r2SCAN+rVV10 predicts that Bi2RuO7 in C2/c, #15 has a computed least direct gap of 0.25 eV.
hybrid DFT (HSE06) gives BaGeIrO6 in P-31c, #163 a computed least direct gap of 1.76 eV.
hybrid DFT (HSE06) gives FeV3S4Cl4 in Cc a computed least direct gap of 1.71 eV.
DFT (r2SCAN) predicts that YInW2N6 in I4_1/a, #88 has a computed least direct gap of 1.12 eV.
hybrid DFT (HSE06) predicts that MgPdW2O8 in P42/mmc has a computed least direct gap of 3.81 eV and a computed band gap with spin-orbit coupling of 3.77 eV.
hybrid DFT (HSE06) predicts that KMo3Si2O9 in Ama2, #40 has a computed least direct gap of 2.31 eV.
hybrid DFT (HSE06) predicts that K2CrSe3 in C2/c, #15 has a computed least direct gap of 0.46 eV.
hybrid DFT (HSE06) predicts that Ag3BiCl7 in Cm has a computed least direct gap of 0.65 eV.
DFT (r2SCAN) gives Sr2AuGaS4 in C2/m, #12 (NSP calculation) a computed least direct gap of 2.97 eV.
DFT (r2SCAN) gives Zn3ScN3 in Pnma, #62 a computed least direct gap of 1.52 eV.
hybrid DFT (HSE06) predicts that NiIn2Te4 in R-3m has a computed least direct gap of 1.26 eV.
hybrid DFT (HSE06) predicts that Cs2Rb2HgS2 in R-3m, #166 has a computed least direct gap of 2.99 eV and a computed band gap with spin-orbit coupling of 2.88 eV.